Computed values

We ran PET-OMat-S (machine-learned potential) on weberite-type La3TaO7 in Cmcm (-0.5% uniaxial strain along [100]) and found that its atomic volume is 15.2 A^3/atom.

We ran HSE06 on W2VNb in P4/mmm, no. 123 and found that its atomic volume is 15.5 A^3/atom.